Relaxed structures from a DFT study of an As vacancy near the interface of pseudomorphic In0.5Ga0.5P on GaAs(001)

They can include metastable forms and reference structures, such as a clean host or a free molecule. Learned potentials proposed many of the starting structures, and made any amorphous part.

A periodic cell (As47Ga76In20P48, charge -2, net moment 1 μB), relaxed in HSE06:
191
Lattice="11.3359 0 0 0 11.3359 0 0 0 33.8213" pbc="T T T"
Ga 2.805 2.866 0.634
Ga 8.474 2.863 0.643
Ga 2.808 8.532 0.643
Ga 8.476 8.53 0.638
Ga 5.641 0.029 0.672
Ga 11.31 0.029 0.671
Ga 5.642 5.696 0.671
Ga 11.308 5.699 0.674
As 1.374 1.476 2.065
As 7.04 1.471 2.073
As 4.227 4.264 2.066
As 9.898 4.263 2.073
As 1.376 7.14 2.073
As 7.047 7.138 2.068
As 4.23 9.935 2.073
As 9.9 9.928 2.068
Ga 2.801 0.047 3.482
Ga 8.473 0.033 3.478
Ga 5.625 2.869 3.522
Ga 11.306 2.87 3.525
Ga 2.801 5.701 3.485
Ga 8.468 5.702 3.488
Ga 5.638 8.534 3.517
Ga 11.306 8.539 3.528
As 9.878 1.446 4.91
As 4.199 1.46 4.928
As 1.394 4.29 4.919
As 7.035 4.299 4.912
As 4.213 7.116 4.909
As 9.892 7.103 4.915
As 1.384 9.987 4.911
As 7.057 9.963 4.907
Ga 5.631 0.041 6.34
Ga 8.456 2.873 6.331
Ga 8.473 8.534 6.334
Ga 2.798 8.554 6.328
Ga 11.306 0.062 6.37
Ga 2.79 2.882 6.391
Ga 5.611 5.701 6.368
Ga 11.315 5.694 6.369
As 9.861 4.276 7.743
As 7.055 7.121 7.741
As 1.393 7.153 7.738
As 4.214 9.966 7.75
As 9.888 9.951 7.742
As 1.344 1.502 7.817
As 7.038 1.459 7.75
As 4.173 4.327 7.814
Ga 2.775 0.033 9.187
Ga 8.453 0.012 9.164
Ga 5.635 2.896 9.187
Ga 8.52 5.756 9.194
Ga 11.249 8.486 9.193
Ga 5.661 8.555 9.162
Ga 11.215 2.904 9.304
Ga 2.769 5.797 9.296
As 9.837 1.389 10.603
As 4.199 1.472 10.588
As 7.108 4.264 10.578
As 10.098 6.909 10.642
As 4.287 7.173 10.599
As 1.403 9.894 10.578
As 7.097 9.909 10.585
Ga 1.224 4.46 10.684
Ga 8.599 8.404 11.923
Ga 5.657 0.01 11.994
Ga 5.682 5.683 11.969
Ga 11.322 11.322 11.971
Ga 2.794 2.869 12.091
Ga 8.549 2.894 12.075
Ga 2.777 8.453 12.072
As 10.124 4.381 13.197
As 1.308 6.857 13.193
As 1.386 1.389 13.437
As 7.093 1.41 13.401
As 4.268 4.292 13.434
As 7.132 7.062 13.391
As 4.242 9.924 13.402
As 9.931 9.88 13.391
Ga 11.259 2.883 14.736
Ga 8.613 5.585 14.719
Ga 0.079 8.381 14.674
Ga 5.686 2.828 14.802
Ga 2.787 5.743 14.777
Ga 5.69 8.488 14.77
Ga 2.835 11.316 14.846
Ga 8.517 11.312 14.812
As 4.259 1.439 16.235
As 9.936 1.428 16.217
As 1.409 4.224 16.196
As 7.119 4.236 16.201
As 4.273 7.101 16.218
As 9.949 7.085 16.185
As 1.395 9.845 16.197
As 7.081 9.888 16.224
Ga 2.821 2.845 17.639
Ga 8.507 2.82 17.64
Ga 0.009 5.657 17.592
Ga 5.69 5.66 17.593
Ga 2.845 8.495 17.64
Ga 8.525 8.477 17.621
Ga 0.005 11.31 17.591
Ga 5.672 11.33 17.616
P 1.471 1.322 18.943
P 4.205 4.334 18.945
P 1.476 6.995 18.95
P 7.151 6.997 18.947
P 9.867 9.988 18.947
P 7.14 1.33 18.958
P 9.871 4.327 18.95
P 4.199 9.998 18.958
In 0.002 2.825 20.345
In 0.005 8.494 20.348
In 5.675 8.495 20.346
Ga 2.833 0 20.376
In 5.666 2.833 20.351
Ga 2.84 5.667 20.372
Ga 8.508 5.661 20.374
Ga 8.505 11.327 20.373
P 4.122 1.435 21.795
P 9.791 1.431 21.792
P 1.541 4.234 21.788
P 7.207 4.237 21.793
P 4.126 7.102 21.793
P 9.794 7.1 21.794
P 1.538 9.905 21.793
P 7.208 9.903 21.794
In 5.665 0.002 23.189
In 11.332 0.001 23.191
Ga 2.829 2.838 23.216
Ga 8.498 2.836 23.214
In -0.001 5.667 23.188
In 5.665 5.67 23.191
Ga 2.832 8.506 23.215
Ga 8.5 8.503 23.215
P 1.521 1.424 24.632
P 7.189 1.423 24.631
P 4.13 4.26 24.633
P 9.799 4.259 24.631
P 1.522 7.091 24.63
P 7.19 7.091 24.632
P 4.131 9.928 24.632
P 9.799 9.927 24.633
Ga 2.825 0.01 26.042
Ga 8.492 0.009 26.042
Ga 2.825 5.678 26.043
Ga 8.493 5.677 26.042
In 5.659 2.842 26.053
In 11.327 2.842 26.054
In 5.66 8.511 26.053
In 11.328 8.509 26.053
P 4.124 1.421 27.472
P 9.792 1.42 27.471
P 1.515 4.276 27.471
P 7.183 4.276 27.47
P 4.125 7.089 27.471
P 9.793 7.088 27.471
P 1.515 9.944 27.47
P 7.183 9.944 27.471
In 5.653 0.015 28.917
In 11.321 0.015 28.917
Ga 2.818 2.851 28.871
Ga 8.486 2.85 28.869
In 5.653 5.683 28.916
In 11.321 5.683 28.917
Ga 2.819 8.519 28.869
Ga 8.487 8.518 28.87
P 1.521 1.463 30.31
P 7.19 1.463 30.309
P 4.106 4.248 30.311
P 9.773 4.247 30.309
P 1.523 7.132 30.308
P 7.19 7.131 30.309
P 4.106 9.915 30.31
P 9.774 9.915 30.31
Ga 2.813 0.023 31.712
Ga 8.481 0.023 31.712
Ga 2.812 5.693 31.711
Ga 8.481 5.69 31.711
In 5.648 2.856 31.757
In 11.314 2.857 31.757
In 5.647 8.524 31.757
In 11.316 8.524 31.756
P 4.166 1.358 33.152
P 9.833 1.357 33.154
P 1.448 4.369 33.15
P 7.119 4.364 33.153
P 4.167 7.027 33.154
P 9.835 7.025 33.151
P 1.451 10.033 33.152
P 7.119 10.033 33.152

A periodic cell (As47Ga76In20P48, charge -3), relaxed in HSE06:
191
Lattice="11.3359 0 0 0 11.3359 0 0 0 33.8213" pbc="T T T"
Ga 2.804 2.864 0.63
Ga 8.477 2.859 0.64
Ga 2.809 8.527 0.64
Ga 8.476 8.528 0.634
Ga 5.644 0.024 0.667
Ga 11.311 0.025 0.669
Ga 5.642 5.692 0.669
Ga 11.311 5.693 0.667
As 1.374 1.477 2.056
As 7.041 1.467 2.062
As 4.223 4.262 2.057
As 9.903 4.261 2.062
As 1.375 7.133 2.062
As 7.045 7.137 2.059
As 4.233 9.931 2.063
As 9.899 9.927 2.06
Ga 2.803 0.045 3.473
Ga 8.473 0.032 3.479
Ga 5.623 2.865 3.512
Ga 11.306 2.869 3.526
Ga 2.799 5.698 3.487
Ga 8.472 5.701 3.479
Ga 5.636 8.531 3.518
Ga 11.303 8.533 3.519
As 4.205 1.45 4.914
As 9.876 1.447 4.904
As 1.393 4.287 4.917
As 7.036 4.297 4.885
As 4.209 7.116 4.904
As 9.886 7.106 4.905
As 1.384 9.981 4.886
As 7.055 9.961 4.902
Ga 5.631 0.037 6.349
Ga 8.444 2.879 6.324
Ga 8.469 8.536 6.342
Ga 2.79 8.56 6.324
Ga 11.31 0.049 6.354
Ga 2.799 2.87 6.385
Ga 5.62 5.694 6.353
Ga 11.306 5.698 6.368
As 9.835 4.286 7.721
As 7.043 7.122 7.737
As 1.38 7.171 7.721
As 9.885 9.959 7.737
As 1.348 1.477 7.788
As 7.038 1.461 7.752
As 4.195 4.318 7.786
As 4.209 9.965 7.752
Ga 2.785 0.043 9.204
Ga 8.461 0.023 9.179
Ga 5.625 2.883 9.203
Ga 11.236 2.937 9.239
Ga 2.735 5.769 9.237
Ga 8.517 5.773 9.203
Ga 5.647 8.545 9.177
Ga 11.23 8.487 9.203
As 9.87 1.412 10.583
As 4.2 1.47 10.627
Ga 1.435 4.234 10.575
As 7.109 4.262 10.578
As 4.26 7.138 10.582
As 1.404 9.892 10.579
As 7.092 9.91 10.584
As 10.092 6.914 10.659
Ga 8.595 8.408 11.901
Ga 0.001 0.002 11.978
Ga 5.661 0.007 11.987
Ga 5.667 5.668 11.977
Ga 2.755 2.915 12.112
Ga 8.568 2.895 12.072
Ga 2.774 8.435 12.072
As 10.134 4.385 13.213
As 1.302 6.85 13.213
As 7.11 1.402 13.401
As 7.138 7.053 13.385
As 4.251 9.908 13.402
As 9.941 9.876 13.385
As 1.419 1.364 13.467
As 4.295 4.262 13.468
Ga 11.272 2.865 14.73
Ga 8.614 5.57 14.721
Ga 0.096 8.385 14.678
Ga 5.714 2.825 14.814
Ga 2.806 5.734 14.771
Ga 5.699 8.475 14.764
Ga 8.532 11.304 14.806
Ga 2.84 11.291 14.856
As 4.277 1.424 16.238
As 9.949 1.418 16.226
As 1.42 4.215 16.198
As 7.137 4.225 16.227
As 4.286 7.092 16.229
As 9.956 7.08 16.187
As 1.406 9.83 16.224
As 7.093 9.879 16.225
Ga 2.835 2.834 17.631
Ga 8.527 2.811 17.649
Ga 0.019 5.649 17.586
Ga 5.7 5.651 17.598
Ga 2.857 8.479 17.648
Ga 8.536 8.469 17.618
Ga 0.017 11.303 17.596
Ga 5.685 11.319 17.615
P 1.484 1.315 18.951
P 7.153 1.318 18.967
P 4.214 4.324 18.953
P 9.887 4.321 18.962
P 1.486 6.98 18.96
P 7.163 6.989 18.956
P 4.211 9.989 18.967
P 9.876 9.98 18.956
In 0.017 2.817 20.347
In 5.677 2.823 20.349
In 0.015 8.484 20.346
In 5.687 8.485 20.347
Ga 2.849 5.654 20.375
Ga 8.52 5.653 20.375
Ga 2.845 11.328 20.377
Ga 8.516 11.317 20.377
P 4.132 1.428 21.802
P 9.803 1.424 21.798
P 1.552 4.224 21.8
P 7.217 4.228 21.798
P 4.136 7.094 21.799
P 9.804 7.093 21.801
P 1.548 9.896 21.798
P 7.218 9.893 21.802
Ga 2.84 2.829 23.22
Ga 8.508 2.828 23.214
In 0.008 5.659 23.188
In 5.675 5.661 23.189
Ga 2.841 8.497 23.214
Ga 8.51 8.495 23.218
In 0.006 11.328 23.189
In 5.674 11.329 23.189
P 1.528 1.415 24.636
P 7.197 1.415 24.634
P 4.139 4.254 24.637
P 9.807 4.252 24.634
P 1.53 7.083 24.633
P 7.197 7.083 24.635
P 4.139 9.921 24.635
P 9.807 9.921 24.636
Ga 2.832 0.002 26.042
Ga 8.5 0.002 26.042
Ga 2.833 5.671 26.043
Ga 8.501 5.669 26.042
In 5.667 2.834 26.053
In 11.334 2.834 26.053
In -0.001 8.501 26.052
In 5.667 8.503 26.052
P 4.131 1.414 27.472
P 9.798 1.414 27.472
P 1.521 4.27 27.471
P 7.19 4.269 27.47
P 4.131 7.083 27.472
P 9.799 7.082 27.471
P 1.521 9.937 27.47
P 7.189 9.937 27.471
In 5.658 0.008 28.916
In 11.327 0.008 28.915
Ga 2.824 2.844 28.869
Ga 8.492 2.844 28.868
In 5.659 5.676 28.915
In 11.326 5.676 28.916
Ga 2.824 8.513 28.868
Ga 8.492 8.512 28.868
P 1.526 1.457 30.305
P 7.194 1.458 30.305
P 4.111 4.242 30.306
P 9.777 4.241 30.306
P 1.526 7.127 30.304
P 7.194 7.125 30.305
P 4.109 9.91 30.307
P 9.778 9.909 30.306
Ga 2.816 0.018 31.709
Ga 8.484 0.018 31.708
Ga 2.816 5.688 31.707
Ga 8.484 5.685 31.709
In 11.317 2.85 31.754
In 5.651 2.851 31.756
In 5.651 8.518 31.755
In 11.319 8.519 31.756
P 4.167 1.354 33.145
P 9.835 1.353 33.146
P 1.45 4.364 33.139
P 7.121 4.361 33.147
P 4.168 7.022 33.146
P 9.836 7.021 33.145
P 1.454 10.029 33.147
P 7.121 10.03 33.143

A periodic cell (As47Ga76In20P48, charge -2, net moment 1 μB), relaxed in HSE06:
191
Lattice="11.3359 0 0 0 11.3359 0 0 0 33.8213" pbc="T T T"
Ga 2.828 2.848 0.649
Ga 8.498 2.852 0.65
Ga 8.499 8.519 0.65
Ga 5.663 0.017 0.684
Ga 11.334 0.021 0.678
Ga 5.663 5.682 0.678
Ga 11.334 5.697 0.686
Ga 2.828 8.518 0.651
As 1.405 1.451 2.082
As 7.064 1.461 2.083
As 9.933 4.247 2.074
As 4.248 4.252 2.076
As 1.393 7.145 2.095
As 7.07 7.121 2.076
As 4.251 9.916 2.081
As 9.926 9.923 2.077
Ga 2.822 0.007 3.511
Ga 8.503 0.026 3.491
Ga 0.009 2.862 3.533
Ga 5.647 2.856 3.536
Ga 2.817 5.687 3.496
Ga 8.506 5.686 3.487
Ga 5.655 8.513 3.527
Ga 11.335 8.564 3.562
As 4.22 1.433 4.933
As 9.924 1.435 4.92
As 1.418 4.28 4.937
As 7.08 4.284 4.909
As 4.221 7.104 4.921
As 9.921 7.102 4.916
As 7.08 9.948 4.905
As 1.409 9.984 4.995
Ga 5.649 0.01 6.343
Ga 8.498 2.854 6.33
Ga 5.638 5.682 6.345
Ga 8.505 8.532 6.33
Ga 2.824 2.858 6.403
Ga 0.01 5.716 6.382
Ga 2.788 8.47 6.408
Ga 0.019 0.128 6.455
As 7.106 1.406 7.73
As 9.886 4.29 7.732
As 7.042 7.14 7.719
As 9.943 9.925 7.749
As 4.257 4.271 7.776
As 4.209 9.957 7.757
As 1.346 1.638 7.944
As 1.489 6.969 7.867
Ga 5.68 2.82 9.13
Ga 8.459 5.714 9.114
Ga 0.032 8.464 9.136
Ga 8.523 0 9.167
Ga 2.806 0.079 9.181
Ga 5.622 8.516 9.171
Ga 11.301 3.277 9.527
Ga 2.711 5.267 9.53
As 4.239 7.036 10.53
As 9.965 7.017 10.536
As 9.925 1.443 10.556
As 4.222 1.496 10.585
As 7.091 4.248 10.557
As 1.421 9.913 10.563
As 7.09 9.91 10.559
Ga 0.025 5.123 11.518
Ga 2.742 3.273 11.683
Ga 0.036 0.05 11.965
Ga 8.471 2.783 11.987
Ga 5.688 5.695 11.969
Ga 2.814 8.416 11.952
Ga 8.555 8.475 11.955
Ga 5.625 11.332 11.957
As 1.348 6.844 13.169
As 1.512 1.534 13.253
As 7.068 1.357 13.398
As 9.917 4.212 13.354
As 4.292 4.257 13.381
As 7.127 7.085 13.385
As 4.215 9.89 13.362
As 9.961 9.914 13.36
Ga 0.04 8.374 14.643
Ga 2.809 0.031 14.733
Ga 0.023 2.79 14.717
Ga 2.829 5.66 14.738
Ga 5.672 2.812 14.768
Ga 8.532 5.648 14.787
Ga 5.667 8.495 14.755
Ga 8.524 11.297 14.802
As 1.409 9.846 16.123
As 4.255 1.416 16.199
As 9.952 1.413 16.195
As 1.414 4.211 16.181
As 7.095 4.208 16.203
As 4.255 7.086 16.186
As 9.957 7.084 16.191
As 7.079 9.877 16.209
Ga 2.83 2.819 17.616
Ga 8.525 2.814 17.625
Ga 0.021 5.643 17.587
Ga 5.67 5.647 17.58
Ga 2.84 8.498 17.601
Ga 8.517 8.477 17.619
Ga 0.011 11.278 17.558
Ga 5.67 11.325 17.595
P 1.473 1.299 18.917
P 7.149 1.322 18.936
P 4.199 4.316 18.933
P 9.881 4.316 18.939
P 1.484 6.993 18.928
P 7.146 6.981 18.929
P 4.2 9.985 18.933
P 9.873 9.977 18.933
In 0.013 2.805 20.331
In 5.674 2.822 20.337
In 0.011 8.483 20.338
In 5.676 8.485 20.332
Ga 2.841 5.657 20.359
Ga 8.51 5.65 20.361
Ga 2.839 11.322 20.359
Ga 8.51 11.32 20.36
P 4.13 1.421 21.778
P 9.8 1.418 21.78
P 1.547 4.221 21.775
P 7.214 4.225 21.781
P 4.133 7.089 21.78
P 9.799 7.087 21.78
P 1.546 9.893 21.781
P 7.214 9.891 21.778
Ga 2.84 2.826 23.205
Ga 8.507 2.824 23.206
In 0.006 5.654 23.179
In 5.674 5.66 23.183
Ga 2.84 8.493 23.206
Ga 8.507 8.493 23.205
In 0.006 11.326 23.183
In 5.673 11.326 23.18
P 1.532 1.412 24.622
P 7.199 1.41 24.622
P 4.141 4.247 24.623
P 9.809 4.246 24.623
P 1.531 7.077 24.62
P 7.2 7.08 24.623
P 4.141 9.915 24.623
P 9.809 9.914 24.623
In 0.004 2.831 26.049
In 5.672 2.831 26.049
Ga 2.837 5.666 26.037
Ga 8.505 5.665 26.037
In 0.004 8.498 26.049
In 5.671 8.499 26.049
Ga 2.837 11.334 26.038
Ga 8.505 11.334 26.038
P 4.138 1.408 27.467
P 9.807 1.408 27.466
P 1.529 4.264 27.466
P 7.198 4.264 27.466
P 4.139 7.076 27.466
P 9.807 7.075 27.467
P 1.529 9.932 27.466
P 7.197 9.932 27.466
In 0.001 0.005 28.918
In 5.669 0.004 28.917
Ga 2.834 2.839 28.87
Ga 8.503 2.838 28.869
In 0.001 5.672 28.917
In 5.669 5.672 28.917
Ga 2.835 8.506 28.869
Ga 8.502 8.507 28.869
P 7.208 1.45 30.309
P 1.539 1.453 30.312
P 4.124 4.234 30.31
P 9.791 4.235 30.309
P 1.54 7.118 30.309
P 7.207 7.119 30.31
P 4.124 9.902 30.309
P 9.791 9.902 30.309
Ga 2.832 0.011 31.716
Ga 8.5 0.011 31.716
Ga 2.833 5.679 31.716
Ga 8.5 5.68 31.716
In 5.667 2.844 31.761
In 11.334 2.85 31.765
In -0.001 8.514 31.761
In 5.666 8.514 31.763
P 4.188 1.344 33.157
P 9.854 1.346 33.156
P 1.472 4.358 33.161
P 7.14 4.352 33.156
P 4.186 7.013 33.158
P 9.855 7.015 33.157
P 1.472 10.021 33.156
P 7.14 10.021 33.159

A periodic cell (As95Ga152In40P96, charge +3), relaxed in HSE06:
383
Lattice="11.3359 11.3359 0 -11.3359 11.3359 0 0 0 33.8213" pbc="T T T"
Ga 2.834 2.835 0.589
Ga -5.669 5.669 0.629
Ga 0 5.669 0.622
Ga 5.671 5.67 0.623
Ga -8.502 8.502 0.596
Ga -2.835 8.503 0.595
Ga 2.835 8.507 0.589
Ga 8.502 8.502 0.592
Ga -5.668 11.336 0.628
Ga 0 11.337 0.629
Ga 5.668 11.337 0.625
Ga 11.334 11.333 0.623
Ga -2.834 14.171 0.596
Ga 2.833 14.172 0.595
Ga 8.498 14.169 0.59
Ga 0 17.004 0.628
As 1.408 1.435 2.03
As -1.411 4.232 2.03
As -4.264 7.11 2.038
As 1.404 7.111 2.03
As 7.075 7.106 2.034
As -7.072 9.897 2.038
As -1.41 9.9 2.038
As 4.261 9.9 2.034
As -4.261 12.772 2.038
As 1.404 12.777 2.036
As 7.072 12.776 2.034
As -7.07 15.565 2.03
As -1.404 15.564 2.036
As 4.259 15.569 2.036
As 1.408 18.441 2.036
As -1.406 21.233 2.034
Ga -0.011 2.824 3.443
Ga -2.837 5.669 3.416
Ga 2.845 5.68 3.399
Ga -8.502 11.335 3.416
Ga -2.834 11.337 3.428
Ga 2.838 11.345 3.416
Ga 8.496 11.331 3.413
Ga -2.827 17.009 3.416
Ga 2.833 17.004 3.425
Ga -5.669 8.502 3.471
Ga 0 8.505 3.459
Ga 5.674 8.509 3.456
Ga -5.666 14.171 3.459
Ga 0 14.171 3.468
Ga 5.66 14.167 3.459
Ga -0.004 19.831 3.459
As 1.422 4.26 4.834
As -4.26 4.269 4.861
As -1.429 7.084 4.869
As 4.248 7.08 4.864
As -9.904 9.915 4.862
As -4.246 9.928 4.877
As 1.412 9.942 4.861
As 7.09 9.928 4.869
As -7.084 12.74 4.869
As -1.423 12.746 4.873
As 4.243 12.749 4.871
As 9.911 12.744 4.864
As -4.233 15.586 4.861
As 1.422 15.596 4.869
As -1.419 18.41 4.871
As 4.246 18.414 4.873
Ga 2.824 2.846 6.228
Ga 0.011 5.659 6.232
Ga 2.852 8.542 6.246
Ga 8.464 14.153 6.247
Ga -2.836 8.505 6.289
Ga 8.503 8.502 6.27
Ga -5.667 11.335 6.293
Ga 0.002 11.347 6.291
Ga 5.667 11.339 6.273
Ga -2.824 14.173 6.287
Ga 2.83 14.174 6.28
Ga -5.63 17.023 6.25
Ga 0.003 17.001 6.284
Ga 5.657 17.002 6.291
Ga 2.831 19.828 6.287
Ga -0.018 22.635 6.252
As -1.449 4.294 7.683
As -4.258 7.09 7.711
As 1.374 7.122 7.682
As -7.082 9.912 7.712
As -1.42 9.924 7.711
As 4.252 9.927 7.712
As -9.877 12.723 7.684
As -4.247 12.752 7.712
As 1.414 12.763 7.711
As 7.076 12.756 7.712
As -7.051 15.544 7.683
As -1.409 15.584 7.711
As 4.243 15.587 7.712
As -4.243 18.423 7.712
As 1.417 18.415 7.712
As -1.416 21.245 7.712
Ga -0.312 2.524 8.821
Ga 3.147 5.983 8.817
Ga -2.893 5.657 9.149
Ga -5.679 8.492 9.139
Ga 5.699 8.534 9.109
Ga 0.011 8.56 9.149
Ga -8.514 11.278 9.149
Ga -2.825 11.346 9.139
Ga 8.471 11.306 9.11
Ga 2.84 11.36 9.121
Ga -5.611 14.182 9.149
Ga 0.005 14.176 9.136
Ga 5.644 14.164 9.122
Ga -2.811 17.011 9.121
Ga 2.828 16.999 9.136
Ga -0.007 19.815 9.122
As -1.447 7.117 10.52
As -4.253 9.917 10.543
As -7.055 12.726 10.521
As 4.282 7.117 10.598
As 7.084 9.918 10.575
As 1.416 9.957 10.559
As 9.89 12.726 10.6
As -1.412 12.76 10.558
As 4.246 12.76 10.561
As -4.213 15.586 10.559
As 1.416 15.586 10.559
As 7.045 15.586 10.56
As -1.412 18.418 10.561
As 4.246 18.418 10.558
As 1.416 21.215 10.56
Ga -2.866 8.533 12.011
Ga 2.822 8.56 11.97
Ga -5.638 11.305 12.007
Ga 5.658 11.346 11.977
Ga -0.007 11.359 11.995
Ga -2.811 14.164 11.999
Ga 2.828 14.176 11.985
Ga 8.443 14.182 11.972
Ga -5.611 16.993 11.967
Ga 0.005 16.999 11.981
Ga 5.644 17.01 11.996
Ga -2.825 19.829 11.981
Ga 2.84 19.815 12
Ga 0.011 22.614 11.968
Ga -0.314 5.982 12.299
Ga -8.188 13.856 12.304
As -1.458 4.217 13.437
As 4.277 4.302 13.434
As -4.255 7.077 13.407
As 1.465 7.108 13.433
As -7.091 9.918 13.407
As -1.423 9.936 13.406
As 4.249 9.933 13.407
As 9.91 9.921 13.407
As -9.956 12.709 13.438
As -4.237 12.745 13.406
As 7.084 12.742 13.407
As 1.423 12.753 13.407
As -1.415 15.597 13.407
As 4.237 15.594 13.408
As -4.241 18.416 13.407
As 1.42 18.405 13.408
Ga -5.67 8.5 14.826
Ga -0.018 8.538 14.846
Ga 5.669 8.504 14.807
Ga 8.499 11.334 14.849
Ga -5.632 14.152 14.847
Ga 0.003 14.174 14.815
Ga 5.656 14.172 14.809
Ga 0.001 19.827 14.809
Ga 0.01 2.844 14.864
Ga -2.874 5.686 14.893
Ga 2.824 5.658 14.91
Ga -8.484 11.296 14.894
Ga -2.833 11.337 14.868
Ga 2.831 11.347 14.851
Ga -2.824 17.002 14.851
Ga 2.83 17.001 14.858
As -1.413 1.432 16.247
As -7.078 7.103 16.246
As 4.267 7.112 16.248
As -4.262 9.898 16.247
As 7.074 9.898 16.24
As -1.404 12.777 16.245
As 4.261 12.774 16.243
As 1.405 15.566 16.247
As -1.407 18.442 16.243
As 1.406 4.23 16.28
As -1.409 7.108 16.252
As 1.415 9.91 16.254
As -7.073 12.772 16.252
As -4.25 15.575 16.254
As 7.059 15.556 16.255
As 1.396 21.219 16.256
Ga 0 -0.002 17.662
Ga -0.011 5.679 17.678
Ga 5.669 5.667 17.662
Ga -2.84 8.508 17.699
Ga 2.833 8.504 17.696
Ga 8.502 8.502 17.684
Ga -5.663 11.33 17.666
Ga -0.005 11.343 17.662
Ga 5.667 11.337 17.651
Ga -8.492 14.159 17.712
Ga -2.828 14.166 17.695
Ga 2.832 14.171 17.687
Ga 8.499 14.17 17.695
Ga 0 17.003 17.654
Ga 5.66 17.008 17.663
Ga 2.838 19.83 17.697
P -1.477 4.333 18.98
P 4.197 4.335 18.98
P -4.196 7.001 18.976
P 1.474 7.005 18.98
P -7.142 10.001 18.977
P -1.473 10.003 18.976
P 4.196 10.003 18.973
P 9.86 10.002 18.973
P -9.864 12.667 18.98
P -4.194 12.67 18.977
P 1.474 12.671 18.974
P 7.14 12.668 18.973
P -1.473 15.672 18.974
P 4.192 15.668 18.975
P -4.195 18.34 18.973
P 1.471 18.336 18.975
In -0.001 2.834 20.395
Ga -2.838 5.669 20.424
Ga 2.833 5.668 20.425
In -5.669 8.502 20.393
In -0.002 8.506 20.395
In 5.668 8.503 20.389
Ga -8.501 11.332 20.424
Ga -2.834 11.336 20.422
Ga 2.833 11.336 20.418
Ga 8.501 11.335 20.419
In -5.665 14.169 20.395
In 0 14.171 20.389
In 5.667 14.17 20.388
Ga -2.834 17.004 20.418
Ga 2.832 17.003 20.419
In -0.001 19.838 20.388
P -4.127 4.231 21.809
P 1.542 4.233 21.811
P -1.543 7.103 21.81
P 4.126 7.104 21.809
P -9.795 9.9 21.809
P -4.126 9.901 21.809
P 1.544 9.902 21.809
P 7.21 9.901 21.808
P -7.211 12.771 21.81
P -1.542 12.772 21.808
P 4.125 12.771 21.807
P 9.791 12.77 21.809
P -4.124 15.571 21.809
P 1.542 15.569 21.809
P -1.544 18.44 21.807
P 4.124 18.438 21.808
In -0.001 0 23.212
Ga -2.835 2.834 23.246
Ga 2.834 2.834 23.247
In -5.67 5.668 23.211
In -0.001 5.669 23.213
In 5.668 5.669 23.212
Ga -8.503 8.501 23.245
Ga -2.835 8.502 23.246
Ga 2.834 8.503 23.246
Ga 8.501 8.502 23.245
In -5.668 11.336 23.212
In 0 11.337 23.211
In 5.667 11.336 23.211
Ga -2.834 14.17 23.245
Ga 2.834 14.17 23.244
In -0.001 17.004 23.21
P -1.531 4.256 24.639
P 4.138 4.256 24.638
P -4.139 7.08 24.638
P 1.529 7.08 24.639
P -7.199 9.924 24.638
P -1.53 9.925 24.638
P 4.138 9.925 24.639
P 9.805 9.924 24.638
P -9.807 12.748 24.638
P -4.139 12.749 24.638
P 1.529 12.748 24.638
P 7.197 12.748 24.638
P -1.53 15.593 24.638
P 4.137 15.592 24.638
P -4.139 18.417 24.639
P 1.528 18.416 24.638
In -0.001 2.834 26.056
Ga -2.835 5.668 26.055
Ga 2.834 5.668 26.055
In -5.669 8.502 26.055
In 0 8.503 26.055
In 5.668 8.502 26.056
Ga -8.503 11.336 26.055
Ga -2.834 11.337 26.054
Ga 2.833 11.337 26.055
Ga 8.501 11.336 26.055
In -5.668 14.17 26.055
In 0 14.171 26.055
In 5.667 14.17 26.055
Ga -2.834 17.004 26.055
Ga 2.833 17.004 26.054
In -0.001 19.838 26.055
P -4.139 4.257 27.468
P 1.529 4.257 27.468
P -1.53 7.08 27.468
P 4.138 7.08 27.468
P -9.807 9.925 27.468
P -4.139 9.925 27.467
P 1.529 9.925 27.468
P 7.197 9.925 27.469
P -7.198 12.747 27.468
P -1.53 12.748 27.468
P 4.138 12.748 27.468
P 9.806 12.747 27.468
P -4.139 15.593 27.468
P 1.529 15.593 27.468
P -1.53 18.415 27.468
P 4.138 18.415 27.468
In -0.001 0 28.899
Ga -2.835 2.834 28.864
Ga 2.834 2.834 28.864
In -5.669 5.668 28.899
In -0.001 5.669 28.899
In 5.668 5.668 28.899
Ga -8.502 8.502 28.864
Ga -2.835 8.503 28.864
Ga 2.833 8.503 28.864
Ga 8.502 8.502 28.864
In -5.668 11.336 28.899
In -0.001 11.337 28.899
In 5.667 11.337 28.899
Ga -2.834 14.17 28.864
Ga 2.833 14.171 28.864
In 0 17.004 28.899
P -1.544 4.233 30.297
P 4.125 4.232 30.297
P -4.126 7.105 30.297
P 1.542 7.104 30.297
P -7.211 9.9 30.297
P -1.544 9.901 30.297
P 4.124 9.901 30.297
P 9.793 9.9 30.297
P -9.793 12.772 30.297
P -4.126 12.772 30.297
P 1.542 12.773 30.297
P 7.21 12.773 30.297
P -1.543 15.568 30.297
P 4.124 15.569 30.297
P -4.125 18.439 30.297
P 1.543 18.44 30.297
In -0.001 2.834 31.718
Ga -2.835 5.669 31.688
Ga 2.834 5.669 31.687
In -5.669 8.502 31.72
In -0.001 8.503 31.719
In 5.668 8.503 31.718
Ga -8.502 11.336 31.688
Ga -2.834 11.337 31.689
Ga 2.833 11.338 31.688
Ga 8.501 11.336 31.688
In -5.668 14.17 31.719
In -0.001 14.17 31.721
In 5.666 14.171 31.719
Ga -2.833 17.004 31.688
Ga 2.834 17.005 31.69
In 0 19.837 31.719
P -4.196 4.336 33.129
P 1.473 4.335 33.128
P -1.475 7.003 33.13
P 4.194 7.002 33.129
P -9.862 10.002 33.129
P -4.195 10.003 33.131
P 1.472 10.004 33.13
P 7.141 10.003 33.129
P -7.141 12.669 33.13
P -1.475 12.67 33.132
P 4.193 12.671 33.131
P 9.862 12.67 33.129
P -4.194 15.669 33.13
P 1.473 15.671 33.13
P -1.473 18.337 33.131
P 4.195 18.339 33.132
